First-principles data

## pristine TiN(100), reaction [C2H3O2]* + MoO2Br2 → Br* + [C2H3O2]MoO2Br* at a full inhibitor layer of acetic acid (bound by AcOH → C2H3O2* + ½ H2; 5.6 per nm²), 1.78 nm² cell
rev-vdW-DF2//r2SCAN+rVV10 results
remark: not checked against measurements; in the adsorbed product the ligand only bridges to the surface
reaction energy from the separated reactants to the adsorbed products: 0.03 eV

## CH3CH(CH3)NC* + O* -> CH3CH(CH2)NC* + OH* on Ni (111)
optB88-vdW//rev-vdW-DF2 results
remark: not checked against measurements
ΔE of reaction with adsorbates at infinite separation: 0.63 eV